ZrO₂ [R3̄] / DFT (r2SCAN) / compression modulus: 134 GPa; vs measured: ZrO2 (ZrO2 type, 7-coordinated, P21/c): bulk modulus 210 GPa
Al₂GeTe [I4̄2d] / derived from a search for surface states (r2SCAN) (remark: may differ on a face or cut of like energy) / fraction of the bulk semilocal band gap retained at the surface: 64 %